Calculated properties

DFT (r2SCAN) predicts that Li₂Ba₂MoO₆ (R3̄m, No. 166) has a density ρ of 5.45 g cm⁻³ and a cohesive energy of 5.29 eV/atom.

r2SCAN+rVV10 gives CdCl2-type NiI₂ (R3̄m, No. 166) a formation energy from the elements of -0.34 eV/atom. Measurements on it find a formation enthalpy of -96.65 kJ/mol (298 K).

r2SCAN+rVV10 gives Na2AgRe3O12 (C2/c) a formation energy from the elements of -1.81 eV/atom.

DFT (r2SCAN) predicts that L12 FePd3 (Pm-3m) has an average volume per atom of 14.4 Å3/atom.

DFT (r2SCAN) predicts that CsAsO₂ (P4̄, No. 81) has a calculated direct gap E_g^dir of 3.93 eV.

r2SCAN+rVV10 gives Pb₂SiSe₄ (Pnma, No. 62) a magnetization M of 0.00 μB per atom.

r2SCAN+rVV10 predicts that ThCr2Si2-type SrCo₂P₂ (I4/mmm, No. 139) (remark: the magnetic order is undecided) has a magnetization M of 0.22 μB per atom.

DFT (r2SCAN) predicts that Nb₄MoSb₄ (I4/m, No. 87) has a current spin polarization P (majority minus minority) of 0.0 %, a minimum plasma frequency over all directions of 1.64 eV, a ħω_p (largest principal component) of 2.67 eV, a ρ × λ of 31.0 10⁻¹⁶ Ω m², a ρλ along the best axis of 25.0 10⁻¹⁶ Ω m² and a ρλ along the worst axis of 59.4 10⁻¹⁶ Ω m².